{"formula": "C11H6O4", "sg": "P-1, No. 2", "xc": "r²SCAN with spin–orbit coupling", "valence spin splitting [meV]": 0.00, "valence spin splitting coefficient α [eV Å]": 0.00, "conduction spin splitting [meV]": 0.00, "conduction spin splitting coefficient α [eV Å]": 0.00}